{"formula": "Cd₅S₄Se (100) surface", "sg": "I-4", "case": "film thickness 9.3 Å", "xc": "GGA-PBEsol", "computed bandgap energy [eV]": 1.06}